Q: What does the study of adsorption in HSE06+D4 (starting from r²SCAN's structures) give for Ca$_{4}$Sb$_{2}$S (100) in I-42d, tetragonal (remark: at this coverage)?
A: The H adsorption energy (HSE06+D4) is 0.43 eV.

Q: What does the study of adsorption in HSE06+D4 (starting from r²SCAN's structures) give for the (0001) surface of CuGePSe in R3m?
A: The H adsorption energy (HSE06+D4) is -0.47 eV.